crystal & space group & case & theory & calculated band gap [eV] & observed \\
\hline
ScZr$_2$Zn$_6$ & P6/mmm, hexagonal & (10$\bar{1}$0) slab, thickness t = 12.8 Å & HSE06 & 0.00 & - \\
Ba$_2$Si & Pnma, orthorhombic & (001) slab, thickness t = 14.9 Å & r2SCAN & 0.24 & - \\
WRh$_2$Co & - & (100)-cut slab, film thickness ca. 8 Å, {0001} surface in the underlying hexagonal setting, Ir substitution at the outermost Co positions & r2SCAN & 0.00 & - \\
CsPbInBr$_4$Cl$_2$ & C2, monoclinic & - & WC & 2.72 & - \\
ordered GeS$_{0.5}$Te$_{0.5}$ & Pmc2$_1$, orthorhombic & isolated sheet, 2 ML & rVV10 & 0.79 & - \\
Nb$_4$AuAlC$_2$ & P$\bar{6}$m2, hexagonal & (11$\bar{2}$0) slab, thickness t = 6.2 Å & PBEsol & 0.00 & - \\
TiNb$_4$Mo$_5$ & P4/mmm, tetragonal & (110) slab, thickness t = 4.5 Å & HSEsol & 0.00 & - \\
Rb$_4$BeP$_2$ & R$\bar{3}$m, rhombohedral & (11$\bar{2}$0) slab, thickness t = 8.6 Å & PBEsol & 0.33 & - \\
ordered Ga$_{0.5}$In$_{0.5}$As & Pmc2$_1$, orthorhombic & - & LAK & 0.78 & Ga0.5In0.5As (alloy, F-43m): band gap = 0.72 eV (polycrystal, 300 K, direct, n = 5e16 to 2.5e18 cm-3, photoconductivity) \\
La$_8$AgCu$_2$ & C2/m, monoclinic & (110) slab, thickness t = 14.9 Å & PBEsol & 0.00 & - \\
TaCo & Cmcm & (010) surface, 12.4 Å film & HSE06 & 0.00 & - \\
CaGe2 & - & (11-20) film, about 10 Å thick, with Sr for the outermost Ca & PBEsol & 0.00 & - \\
Sn$_2$As$_2$STe$_4$ & C2/m, monoclinic & - & GW (G₀W₀@PBE) & 0.25 & - \\
ordered Ba$_{0.5}$Sr$_{0.5}$HBr$_2$ & Pm, monoclinic & - & rSCAN & 5.26 & - \\
LaZnGa$_3$ & - & (100)-cut slab, approximately 9 Å thick, with Al on the outermost Ga sites & MVS & 0.00 & - \\
NbW$_2$Mo & F$\bar{4}$3m, cubic & - & WC & 0.00 & - \\
Zr$_2$CoGa$_3$ & - & (10$\bar{1}$0)-cut slab, ca. 9 Å thick, in the ordered crystal's own setting, outermost Ga sites occupied by Al & HSE06 & 0.00 & - \\
Cs$_2$PoI$_6$ & Fm$\bar{3}$m, cubic & (111) slab, thickness t = 6.8 Å & PBEsol & 1.81 & - \\
RaCrS$_2$ & - & (001)-cut slab, ca. 9 Å thick, in the ordered crystal's own setting, outermost S sites occupied by O & HSEsol & 0.00 & - \\
Ti$_4$VN$_4$ & I4/m, tetragonal & (001) slab, thickness t = 4.2 Å & r2SCAN & 0.00 & - \\
rocksaline MgWN$_2$ & - & - & HSE06 & 1.62 & - \\
ordered In$_{0.2}$Ga$_{0.8}$P$_{0.8}$As$_{0.2}$ & Cm, monoclinic & (010) slab, thickness t = 5.9 Å & HSE06 & 1.06 & - \\
FePt$_2$Ni$_2$ & R3m, rhombohedral & (11$\bar{2}$0) slab, thickness t = 9.3 Å & PBEsol & 0.00 & - \\
ordered Hf$_{0.5}$Ti$_{0.5}$Si & C2, monoclinic & - & AM05 & 0.00 & - \\